r²SCAN+rVV10 gives the ligand transfer F* + SiCl2(CH3)2 → Cl* + SiFCl(CH3)2, which hands Cl to a top Al atom (originally bonded to 4 F and 2 O) on amorphous AlOF model (1.39 nm² cell) (remark: one site of one small amorphous model; the starting site has a lower form) a bond length of the newly formed Cl–Al bond in the product state of 2.60 Å.

r2SCAN meta-GGA predicts that an O atom (bonded to 1 In, 2 Ga and 1 Zn; 3.15 Å from the defect) at an O vacancy holding one H (charge +1; as H on metal; the missing O was bonded to 2 In and 1 Ga; nearest metals Ga at 1.9 Å, In at 2.1 Å, In at 2.7 Å, In at 3.5 Å and In at 3.6 Å) in InGaZnO4 with an amorphous structure (remark: such values missed their lab check; a learned potential made the glass) has a C_Q(¹⁷O) of 4.12 MHz and an electric field gradient asymmetry parameter of 0.86.

PBEsol on rescaled r²SCAN geometries predicts that a freestanding 0.64-nm-thick (001)-oriented thin film of titanium silicide TiSi2 [No. 70] (with a the shortest axis and c the longest, 3 atomic layers, with 5.1 O atoms/nm² adsorbed in an ordered layer on the top face, 300 K, current along [1-10]) (remark: not checked against measurements) has a width-normalized ballistic conductance of 2.55 G₀/nm, a ballistic conductance per unit area of 0.310 ×10¹⁵ S/m², a ratio of ballistic conductance per cross-sectional area to that of the bulk of 0.496, a conductivity normalised by its bulk value at the same constant τ of 0.187 and a ballistic conductance relative to the clean film along the same crystal direction of 0.609.

transition-state theory on optB88-vdW//r²SCAN+rVV10 predicts that MoO2Cl2 adsorbed on a full inhibitor layer of aniline (bound by aniline + OH* → C6H6N* + H2O; 4.5 per nm²), less one molecule per cell, on OH-terminated amorphous Al2O3 (7.2 OH nm⁻²) (1.11 nm² cell, gas at 10 Pa) (remark: not checked against measurements; one patch of a glass that a learned potential made; the slab has a lower form; with estimated vibrations) has a log10 of the equilibrium fractional coverage by the intact molecule at 400 °C, ignoring reactions of -9.0.

PBE0-D3(BJ)/SMD//B3LYP-D4 gives aqueous-phase scission of the zirconium–oxygen bond in ZrF3-OZr(OH)3 (a molecular model for ZrO2) by the HF2⁻ ion (3 further explicit waters, etchant at 1 mol/L, a path on which the metal first binds the new group) (remark: this method missed its lab check; includes the metal's uptake of water; the metal may hold too few waters; forms with a further bridge, which can be much lower, were left out) a free energy of intermediate 3 with respect to the isolated reactants at 25 °C (bond not yet cleaved, metal bearing a new group other than water) of -144.3 kJ mol⁻¹, a ΔG‡ of TS4 (Zr–O bond scission) measured from the separated reactants at 25 °C of -93.8 kJ mol⁻¹ and a Gibbs free energy of the product complex relative to the separated reactants at 25 °C of -131.7 kJ mol⁻¹.

DD-PBE0 on HSE06 geometries gives a Ru interstitial defect in c-Si (charge -1, spin 1/2, about D2d symmetry, nucleus: Si with 4 Si at 2.36 Å, 6.09 Å from the atom with the most spin, mean of 8 alike) a N↑ − N↓ in the atom's Voronoi cell of 0.001 electrons.

r²SCAN+rVV10 predicts that one Zn atom on a perfect, vacancy-free 1H-MoS2 ML sheet (freestanding) (at the transition state for passing through) has a distance from the sheet's mid-plane of 0.36 Å, a QB(Zn) of 0.61 e, an atomic moment of zinc by Hirshfeld analysis of 0.00 μB, a total magnetization of 0 μB, a nearest-neighbour Zn–S distance of 2.19 Å and a nearest-neighbour Zn–Mo distance of 2.43 Å.

RPBE//rev-vdW-DF2 predicts that AlH2(N(CH3)2)* → AlH2* + N(CH3)2* on the Al-terminated Al3Ta(110) surface (remark: this method puts whole depositions too far uphill) has a reaction energy for separately adsorbed reactants and products of 0.48 eV.

HSE06 hybrid DFT predicts that Ge on Hf's site in 1T-HfS2 [P-3m1] has a nearest-neighbour distance dNN of Ge (neighbour: S), charge -2 of 2.55 Å and an off-center displacement of Ge (charge state -2) of 0.01 Å.

r2SCAN meta-GGA predicts that t-phase ZrO2 (P42/nmc) with 6.25% Ba (cation-site basis) and 3.12% compensating O vacancies (O-site basis) (clamped to the polar phase's (111) plane at -2% biaxial strain, in its own lowest orientation, one quasi-random Zr30Ba2O62 cell) (remark: not checked against measurements; the tetragonal cell is distorted, and is tetragonal only on average) has a minimum pseudocubic lattice parameter of 5.121 Å, an intermediate pseudocubic lattice parameter of 5.162 Å and a length of the longest pseudocubic cell edge of 5.230 Å.

HSE06-D3(BJ)//r²SCAN+rVV10 gives the reaction O-H* + WF6 → O-WF5* + HF (first ligand exchange) on hydroxylated monoclinic HfO2(001), with 7.6 bridging OH per nm² (1.06 nm² cell) (remark: r2SCAN+rVV10 missed its lab check on barriers; a barrierless path may exist; includes a rearrangement after desorption; other bonds change too; the saddle may be that of another motion) an overall barrier Eb (biggest climb from any state to a downstream state, up to and including desorption) of 0.99 eV.

B2GP-PLYP-D3(BJ)//ωB97X-D3(BJ) predicts that gaseous InMe3(NHMe2) (name: (dimethylamine)trimethylindium) (remark: not checked against measurements) has a vertical ionisation energy (VIE) of 8.28 eV and an adiabatic ionization energy of 7.28 eV.

harmonic transition-state theory on RPBE//rev-vdW-DF2 predicts that SiBr3CH3* → SiBr3* + CH3* on Si-terminated tetragonal WSi2(112) (remark: the reactant is unbound in this method, so this means little) has a log10 kf(200 °C) in s⁻¹ of -3.3, a log10 kf(300 °C) in s⁻¹ of -0.4 and a log10 kf(400 °C) in s⁻¹ of 1.7.

DFT (PBEsol) gives Sn at the Σ3 (111)[1-10] symmetric tilt grain boundary in bcc Mo (one solute atom per 0.69 nm²) (remark: only its sign in r2SCAN was checked against measurements) a Rice-Wang embrittlement energy per solute atom, signed negative for embrittlers and positive for cohesion enhancers, solute at its lowest-energy site on either fracture surface of -1.44 eV.

r2SCAN meta-GGA predicts that P on Si's site next to a vacancy of O in α-quartz SiO2 [P3221] (net spin 0 μB at charge +1 and 1 μB at charge 0, in a metastable form at charge 0) has a mass-weighted lattice relaxation ΔQ between the +1 and 0 charge states of 5.94 amu^½ Å and a peak atomic displacement for the +1/0 charge-state pair of 0.61 Å.

r²SCAN+rVV10 predicts that the reaction Si-O + HCl → Si-Cl + H-O of one molecule with one Si-O bond in PSG with a 1:8 P:Si atomic ratio (modeled as Si32P4O74) (at one 1.62 Å bond picked as typical, with the attacked Si bonded to 4 O, and the leaving O to 2 Si at an angle of 141° to the bond, before the molecule comes) (remark: the glass is a bond-switching model) has a Bader atomic charge Q of the attacked silicon centre of 3.26 e and a partial charge (Bader) on the leaving O of -1.63 e.

DD-r²SCAN predicts that Sc on In's site in bixbyite In2O3 [Ia-3] (in its lowest form at each charge) (remark: not checked against measurements) has an ε(0/+) − Ev of 0.62 eV, a dε(+1/0)/dP, referenced to the VBM of -15 meV/GPa and a shift per unit pressure of the (+1/0) trap depth measured from the conduction band edge, EC − ET of 50 meV/GPa.

RPBE//rev-vdW-DF2 gives the decomposition of adsorbed SiCl4 to adsorbed SiCl3 and adsorbed Cl on the silicon-terminated (10-11) face of hexagonal MoSi2 a TS energy vs. gas-phase reactant of 1.32 eV.

ωB97M-V/SMD//B3LYP-D4 predicts that the aqueous cleavage of the Si-N bond of Si(OH)3-NHSiH3 (a cluster model of silicon nitride) by water (helped by acetic acid) (3 further explicit waters, etchant at 1 mol/L, associative path) (remark: this method missed its lab check) has an electronic complexation energy (reactant complex minus separated reactants) of -52.4 kJ mol⁻¹, a ΔE‡_el (separated reactants → TS1, Si-O bond formation) of -19.7 kJ mol⁻¹, an electronic energy of INT1 (adduct) relative to the isolated reactants of -44.4 kJ mol⁻¹, an Eel(TS2, H transfer) − Eel(separated reactants) of -43.3 kJ mol⁻¹, an electronic energy of the addition intermediate Int2 relative to the separated-reactant asymptote of -50.2 kJ mol⁻¹ and a ΔEel of the Si–N bond-breaking transition state TS3 vs. separated reactants of -41.8 kJ mol⁻¹.

HSE06 hybrid DFT predicts that migration of the Cl interstitial in zinc blende GaP [No. 216] (path: the lowest for long-range travel, charge +1) (remark: a rival form or path lies close; not checked against measurements) has a lowest eigenvalue of the saddle-point elastic dipole tensor relative to the orientation-averaged ground state (positive for lattice expansion) of -4.2 eV, a second-largest eigenvalue of the migration dipole tensor P_sad − ⟨Pgs⟩, ground state averaged over its orientations, positive sign for dilation of 4.5 eV and a highest principal value of the activation elastic dipole tensor (saddle point minus orientation-averaged ground state, positive for expansion) of 4.8 eV.

r2SCAN meta-GGA gives an interstitial oxygen impurity at the 31° asymmetrical (-5 -3 4)/(-3 2 1) boundary in CuAl2 (θ phase) (site ranked 2 of 88 from the most stable by a learned potential, 0.91 solute atoms per nm²) (remark: not checked against measurements) a segregation energy E_seg referenced to the lowest-energy site in bulk CuAl2 (negative = favorable) of -0.02 eV.

r²SCAN+rVV10 predicts that a vacuum-separated ZrO2 (111) slab containing 5 cation planes and constructed from the non-centrosymmetric orthorhombic structure (space group Pca2_1) (polar axis c, 1×2 cell, with 1 × (OH⁻ added on the positive face and H⁺ added on the negative face) per 92 Å² cell) (remark: not checked against measurements) has a vertical distance from cation layer 1 to cation layer 2, counted from the surface with positive bound charge of 2.979 Å, a vertical distance from cation layer 2 to cation layer 3, counted from the surface with positive bound charge of 2.970 Å, a vertical distance from cation layer 3 to cation layer 4, counted from the surface with positive bound charge of 2.973 Å and a vertical distance from cation layer 4 to cation layer 5, counted from the surface with positive bound charge of 2.959 Å.

r2SCAN meta-GGA gives Al segregated to the coincidence interface between Cu(111) and Ti(0001) (one solute atom per 0.66 nm², matched at 4:3 surface cells, rotated by 30°, Ti strained by -0.6% and -0.6%) (remark: not checked against measurements; an idealized interface, with no sites tried inside the Ti) a solute segregation energy to the lowest-energy site from a substitutional site in bulk Cu (negative if bound) of -0.02 eV.

a mean-field microkinetic model on r²SCAN+rVV10//rev-vdW-DF2 (worse than guessing on published processes) predicts that AB-type thermal Ru ALD on Ru(10-15) (A = Ru(EtPh)(chd), B = H2O) (doses: 10 Pa for 2 s then 100 Pa for 10 s, with 5 s purges, PhEt: ethylbenzene, chd: 1,3-cyclohexadiene) (remark: this model missed its lab check; every site acts as a step edge in the model; the precursor already loosens a ligand as it lands; the model has no sink for the precursor's carbon, so any that stays limits growth; no growth of Ru; that may be false, as this functional puts deposition too far uphill) has a net Ru GPC at 100 °C of 0.034 atoms/nm².

transition-state theory on rev-vdW-DF2//r²SCAN+rVV10 (no better than guessing on published processes) predicts that the initial uptake of bis(tert-butylimido)bis(dimethylamido)molybdenum after the inhibitor (dimethylamino)trimethylsilane (100 Pa; a full layer wherever it stays) on clean Mo(110) vs. a-Si3N4 bearing 4.3 NH2/nm² and 4.3 NH/nm² (precursor at 10 Pa) (remark: this method missed its lab check on sticking probabilities; first steps on ideal surfaces, not a film's selectivity; one patch of a glass that a learned potential made; the limits are for a further step that takes 1 s or no time; the slab has a lower form; this approach missed its lab check on selectivity; uptake on Mo(110) may be too low) has a minimum log10 ratio of the uptake rate on Mo(110) to that on Si3N4 at 250 °C of -8.1, a minimum log10 ratio of the uptake rate on Mo(110) to that on Si3N4 at 350 °C of -9.1, an upper bound of log_10(r_Mo(110)/r_Si3N4), r = uptake rate, at 250 °C of -7.0 and an upper bound of log_10(r_Mo(110)/r_Si3N4), r = uptake rate, at 350 °C of -6.0.

ωB97M(2)//PBE0-D3(BJ) predicts that the gas-phase reaction Al(CH3CH(CH2)CH3)2(MeCp) → Al(CH3CH(CH2)CH3)(MeCp) + CH3CH(CH2)CH3 (remark: not checked against measurements) has a molar enthalpy of reaction at 298 K of 315.0 kJ mol⁻¹.

r²SCAN+rVV10 predicts that SiH2(NHtBu)2 adsorbed on a free monolayer of h-BN (coverage 0.74 per nm², intact) has a surface deformation energy of 0.01 eV, an adsorbate contribution to the deformation energy of 0.04 eV, an adsorbate-surface interaction energy E_int at the adsorbed geometry of -0.66 eV and a non-local van der Waals contribution to the adsorption energy of -0.45 eV.

B2GP-PLYP-D3(BJ)//ωB97X-D3(BJ) predicts that the gas-phase dissociative ionization e⁻ + GaMe(OSiMe3) → Ga(OSiMe3)⁺ + CH3 + 2 e⁻ (remark: not checked against measurements) has a reaction threshold energy from thermochemistry at 0 K of 9.56 eV.

r²SCAN ΔSCF on r²SCAN+rVV10 geometries predicts that a surface Al atom (bonded to 6 Ni and 3 Al, and to N of the adsorbate; 0.1 Å above the adsorbate-free surface's top heavy atom) beside intact adsorbed benzotriazole on clean NiAl(110) surface (coverage 1.08 per nm²) (remark: its lab check passed, but had no case like this) has an Al 2p3/2 BE shift from the substrate signal of 0.40 eV, an initial-state Al 2p3/2 chemical shift referenced to the substrate signal of 0.48 eV and an Al 2p3/2 XPS shift due to final-state effects, measured from the substrate's own peak of -0.08 eV.

HSE06 on r²SCAN geometries gives interstitial Fe in amorphous SiO2 (Fermi level at mid-gap) (remark: not checked against measurements; a learned potential made the glass) a minimum-energy charge state q of 1 e.

r²SCAN with HSE06 band edges gives Pb on the In site in ordered In0.125Al0.875N [No. 8] (an ordered alloy, with chemical potentials relative to the elements of 0 eV for Pb and 0 eV for In) (remark: not checked against measurements) a formation energy E_f of the defect with charge +1 for a Fermi level at the top of the valence band of 0.12 eV, a formation energy E_f of the defect with charge 0 for a Fermi level at the top of the valence band of 3.58 eV, a formation energy E_f of the defect with charge -1 for a Fermi level at the top of the valence band of 7.34 eV and a defect formation energy E^f for a mid-gap Fermi level of 2.38 eV.

PBEsol ΔSCF on r²SCAN+rVV10 geometries gives an O atom (in Cl3MoO; bonded to Mo) of the adsorbed product of the step MoOCl4 → MoOCl3* + Cl* on bare Al(111) (coverage 0.91 per nm²) (remark: not checked against measurements; the product may have lower forms) an O 1s binding energy plus the adsorbate-free surface's work function minus the 1s binding energy of O bonded to Mo in gaseous MoOCl4 of -4.83 eV.